Task: estimate the r²SCAN+rVV10 result for the ligand transfer O* + SOCl2 → O-SOCl* + Cl*, which hands Cl to a top Ga atom (originally bonded to 3 O) on clean β-Ga$_2$O$_3$(010) (1.37 nm² cell) (remark: the surface is metastable, as it has a lower form).
Answer: Cl-Ga separation at the saddle point (bond formed in the reaction) 3.50 Å, S-O separation at the saddle point (bond formed in the reaction) 1.86 Å, sulfur-chlorine distance in the transition-state geometry, for the bond that breaks 2.43 Å and ν$_{imag}$ of the transition state (lower bound) 65 cm⁻¹

Q: What does HSE06-D3(BJ)//r²SCAN+rVV10 give for H2 adsorbed on β-Si3N4(0001) with 6.0 OH and 6.0 NH per nm², carrying the product of O-H* + MoOF4 → O-MoOF3* + HF (1.50 nm² cell) (remark: not checked against measurements; the precursor's own reaction is doubtful; the slab has a lower form)?
A: The energy of molecular adsorption, with negative values meaning bound is -0.12 eV.

Task: estimate the PBE0-D3(BJ)/SMD//B3LYP-D4 with 12 explicit outer waters result for the aqueous half-reaction [CoF4(H2O)2]⁻ + e⁻ ⇌ [CoF4(H2O)2]²⁻ (remark: the method's mean absolute error on like measurements is 0.19 V).
Answer: standard reduction potential on the SHE scale 1.63 V

Q: What does r²SCAN+rVV10 give for monoclinic (P21/c) ZrO2 with Mg on 6.25% of the cation sites and compensating vacancies on 3.12% of the O sites (clamped to the polar phase's (001) plane at 0% biaxial strain, in its own lowest orientation, one quasi-random Zr30Mg2O62 cell) (remark: not checked against measurements)?
A: The ⟨ε^S⟩, static relative permittivity is 18.7, the out-of-plane static dielectric constant (constant strain, long axis parallel to the film normal, twofold axis perpendicular to it) is 16.2, the average high-frequency dielectric constant ε$_∞$ is 4.74, the lowest principal low-frequency permittivity at constant strain, electronic plus ionic is 16.1, the intermediate principal component of the static permittivity tensor (clamped) is 20.0 and the ε$_{max}$^S (static, largest principal value) is 20.2.